Simulation summary

Measurements on Si0.5Ge0.5 (alloy, amorphous) find an optical gap of 1.43 eV (film, hydrogenated a-Si,Ge:H, about 50 at.% Ge, magnetron sputtered, Tauc plot).
Task: estimate the GFN1-xTB (tight binding) result for SiGe (P3m1).
Answer: calculated energy band gap 0.16 eV

Task: estimate the LDA result for CdZnGa4O8 (F-43m).
Answer: calculated energy band gap 1.94 eV

Q: What does PBE+D3 give for Ge2Si9C (P3m1)?
A: The calculated energy band gap is 0.00 eV.

Q: What does HSEsol give for PtP2 (C2/c) (remark: doubtful: the step to a band edge, which was taken from another method's bands, may not hold here)?
A: The calculated energy band gap is 0.56 eV.

Task: estimate the HSEsol result for Zr4HfO10 (R-3m) (+2% biaxial strain in the (0001) plane, other dimensions held).
Answer: calculated energy band gap 4.88 eV

Q: What does PBEsol give for AgSbTi2O6 (R3) (biaxial ε∥ = -2.25%, (0001) plane)?
A: The calculated energy band gap is 2.15 eV.

Q: What does PBE give for Hg3Se2Te (Imm2) (keeping the Cd3Se2Te lattice)?
A: The calculated energy band gap is 0.00 eV.

Task: estimate the PBE result for HfWO4 (P4/mmm) (-1.5% uniaxial deformation along [001]).
Answer: calculated energy band gap 0.00 eV